First-principles data

Task: estimate the r2SCAN+rVV10 result for C7H7CoNO6 (No. 15).
Answer: electron mass 14° off the c-axis 3.0 m₀, electron effective mass along b 5.0 m₀ and electron eff. mass (14° off the (100) normal) 5.1 m₀

Q: What does r²SCAN give for Sn6LaSr (No. 123)?
A: The unscreened plasma energy of the conduction electrons is 6.07 eV, the minimum unscreened ħω_p over polarizations is 5.90 eV, the energy of the lowest-lying plasmon is 13.18 eV, the −ε_1/ε_2 at 633 nm is 1.2, the solar absorptance α_s (opaque) is 22 % and the daylight transmittance of a 10 nm film is 21 %.

Q: What does r²SCAN give for AgSnSbS4 (Imma)?
A: The B/G is 3.54, the longitudinal elastic wave velocity (v_l) is 4.23 km/s, the transverse elastic wave velocity v_t is 1.91 km/s, the average speed of sound is 2.16 km/s, the Debye temperature is 223 K and the κ_min is 0.54 W/mK.

Task: estimate the r²SCAN result for Cu2Zn3Al (Fddd).
Answer: modulus of the aluminum nuclear quadrupole coupling e²Qq/h 1.62 MHz and highest zero-field quadrupole resonance frequency of the Al nuclei 0.461 MHz

Task: estimate the r²SCAN result for IrB (Cmcm).
Answer: bulk elastic modulus 215 GPa

Task: estimate the r2SCAN+U result for NpIn2Ba3O9 (No. 164).
Answer: 5p-projected electron count per Ba site in the occupied bands 5.9, band center ε_5p − E_VBM of occupied Ba states -11.04 eV, 5s-projected electron count per In site in the occupied bands 0.6, band center ε_5s − E_VBM of occupied In states -5.07 eV, 5p-projected electron count per In site in the occupied bands 0.8 and band center ε_5p − E_VBM of occupied In states -3.19 eV

Task: estimate the r²SCAN result for MnCuGa (P-62m).
Answer: mean atoms-in-molecules (AIM) charge on Mn 0.62 e, mean atoms-in-molecules (AIM) charge on Cu -0.49 e and mean atoms-in-molecules (AIM) charge on Ga -0.12 e

Q: What does r2SCAN+U give for Ti4AcCa3O12 (No. 6)?
A: The mean atoms-in-molecules (AIM) charge on Ca is 1.61 e, the mean atoms-in-molecules (AIM) charge on Ac is 2.26 e, the mean atoms-in-molecules (AIM) charge on Ti is 2.30 e and the mean atoms-in-molecules (AIM) charge on O is -1.36 e.